Simulation summary

underdense amorphous InGaZnO₄ of density 4.75 g/cm³, H that isn't a hydroxyl's at an O vacancy holding two H (charge +1; with one electron trapped on metals) | r²SCAN (remark: not checked against measurements; a learned potential made the glass; such forms are almost never the stable ones; some sites aren't minima in HSE06) | mean value of the isotropic ¹H hyperfine parameter over 4 sites 82 MHz | min a_iso(¹H) over 4 sites 3 MHz | ¹H Fermi contact hyperfine coupling (highest of 4 sites) 261 MHz | 1σ width of the distribution of ¹H isotropic hyperfine couplings over 4 sites 122 MHz